Calculated properties

the reaction HfCpCl3* + SiCl3* → HfCpCl2* + SiCl4* on Si-terminated HfSi(210) (axes b < c < a) was studied in harmonic transition-state theory on optB88-vdW//rev-vdW-DF2 (remark: the same calculation in rev-vdW-DF2 missed its lab check on barriers), where its log10 of the forward rate constant in s⁻¹ (200 °C, per site at unit coverages) equals -6.7, its log10 of the forward rate constant in s⁻¹ (300 °C, per site at unit coverages) equals -3.0 and its log10 of the forward rate constant in s⁻¹ (400 °C, per site at unit coverages) equals -0.5.